Computed values

borophosphosilicate glass with three B and two P to 14 Si (modelled as Si28B6P4O75), reaction B-O + HCl → B-Cl + H-O of one molecule with one B-O bond, at one 1.36 Å bond picked as typical, with the attacked B bonded to 3 O, and the leaving O to 1 B and 1 Si at an angle of 137° to the bond; PBE0-D3(BJ) on r2SCAN+rVV10 geometries (remark: not checked against measurements; the glass is a bond-switching model); energy of the molecule beside the bond before it reacts (relative to the free gas and the empty glass): -0.05 eV
hydrogenated amorphous silicon carbonitride (SiCN:H) with 39% H (modelled as Si36N22C28H54), reaction Si-CH3 + CH3OH → Si-OCH3 + CH4 of one molecule with one Si-CH3 bond, at one 1.87 Å bond picked for a low transition state, with the attacked Si bonded to 2 N and 2 C, and the leaving C to 3 H and 1 Si at angles of 109°, 110° and 114° to the bond; r2SCAN+rVV10 (remark: not checked against measurements; the glass is a bond-switching model); energy of the molecule beside the bond before it reacts (relative to the free gas and the empty glass): -0.41 eV
amorphous Si2N2O, reaction Si-N + NH3 → Si-NH2 + H-N of one molecule with one Si-N bond, at one 1.75 Å bond picked as typical, with the attacked Si bonded to 4 N, and the leaving N to 3 Si at angles of 90° and 151° to the bond; r2SCAN+rVV10 (remark: not checked against measurements; a learned potential made the glass; other bonds change too); energy of the molecule beside the bond before it reacts (relative to the free gas and the empty glass): 0.50 eV
amorphous SiO2 network, reaction Si-O + HF → Si-F + H-O of one molecule with one Si-O bond, one representative site, d(Si–O) = 1.63 Å, ∠Si–O–Si = 126°, attacked Si bound to 4 O, leaving O to 2 Si; r2SCAN+rVV10 (remark: not checked against measurements; a learned potential made the glass); energy of the molecule beside the bond before it reacts (relative to the free gas and the empty glass): -0.48 eV